{"formula": "Rb₂AgLuF₆", "sg": "I4/m, #87", "xc": "HSE06, of the electrons alone, at long wavelengths", "birefringence δ": 0.007, "refractive index (RI)": 1.462}